Ti2Nb4Ni9 [P-1]
functional: MACE-MPA-0 (machine-learned potential)
Debye temperature Θ_D from the average sound velocity: 372.4 K

Y8C2BiSb3 [Amm2]
functional: DFT-PBEsol
Debye temperature Θ_D from the average sound velocity: 260.6 K

Nb2NiAs [P2_1/m]
functional: hybrid DFT (HSE06)
Debye temperature Θ_D from the average sound velocity: 457.1 K

SnGeSi3 [Imm2]
functional: PET-OMat-S (machine-learned potential)
Debye temperature Θ_D from the average sound velocity: 388.3 K

Rh2Sn3Pb [Fmm2]
functional: DFT (r2SCAN)
Debye temperature Θ_D from the average sound velocity: 261.8 K

Al3S4 [C2/m]
functional: DFT-PBEsol
Debye temperature Θ_D from the average sound velocity: 500.2 K

InTe2 [P-3m1]
functional: DFT (r2SCAN)
Debye temperature Θ_D from the average sound velocity: 152.3 K

Hf2FeIr2NiAl2 [P-4m2]
functional: DFT-PBEsol
Debye temperature Θ_D from the average sound velocity: 315.3 K

Ga2AlSb2P [Imm2]
functional: PET-MAD-S 1.6 (machine-learned potential)
Debye temperature Θ_D from the average sound velocity: 306.6 K

Hf2ZrTiN4 [Pmmm]
functional: DFT-PBEsol
Debye temperature Θ_D from the average sound velocity: 603.7 K

chalcopyrite CdSiAs2
functional: DFT-PBEsol
Debye temperature Θ_D from the average sound velocity: 292.0 K

CaSnSeO6 [P312]
functional: DFT (r2SCAN)
Debye temperature Θ_D from the average sound velocity: 491.8 K

CuAlTiSe4 [I-4]
functional: DFT-PBEsol
Debye temperature Θ_D from the average sound velocity: 213.4 K

Ti2InSi [P4/mmm]
functional: DFT-PBEsol
Debye temperature Θ_D from the average sound velocity: 372.8 K

CsAcTe2 [P63/mmc]
functional: DFT (r2SCAN)
Debye temperature Θ_D from the average sound velocity: 143.3 K

NaLiZnSe2 [P3m1]
functional: DFT-PBEsol
Debye temperature Θ_D from the average sound velocity: 270.7 K

CuHgScTe3 [Cm]
functional: DFT (r2SCAN)
Debye temperature Θ_D from the average sound velocity: 142.9 K

Y2NiZn [P4/mmm]
functional: WC
Debye temperature Θ_D from the average sound velocity: 290.9 K

PbSi4O9 [C2]
functional: DFT-PBEsol
Debye temperature Θ_D from the average sound velocity: 569.6 K

BaPbO2 [P4/mmm]
functional: DFT (LDA)
Debye temperature Θ_D from the average sound velocity: 282.4 K

Ti3Ag3Au [Amm2]
functional: MACE-MPA-0 (machine-learned potential)
Debye temperature Θ_D from the average sound velocity: 261.1 K

BiInO3 [Pnma]
functional: DFT-PBEsol
Debye temperature Θ_D from the average sound velocity: 348.1 K

K4ThSe4 [C2/m]
functional: HSE03
Debye temperature Θ_D from the average sound velocity: 165.8 K

Au8Mg3 [C2/m]
functional: DFT (r2SCAN)
Debye temperature Θ_D from the average sound velocity: 199.7 K